Calculated properties

compound, case, method, remark, C_Q(¹⁷O) [MHz], asymmetry ηQ of the quadrupole coupling tensor
low-density amorphous structure of InGaZnO4 at 4.75 grams per cubic centimetre, "O atom (bonded to 2 Ga and 1 Zn; to 1 In, 2 Ga and 1 Zn without the defect; 2.93 Å from the defect) at an O vacancy (charge 0; the missing O was bonded to 2 In and 1 Zn; nearest metals In at 2.1 Å, In at 2.2 Å, Zn at 2.5 Å, Zn at 2.8 Å and Zn at 3.6 Å)", DFT-r2SCAN, such values missed their lab check; a learned potential made the glass, 4.40, 0.40